Calculated properties

r2SCAN run on As5 Sc6 Te1 (10-1) [C2/m, No. 12] finished: WF = 3.85 eV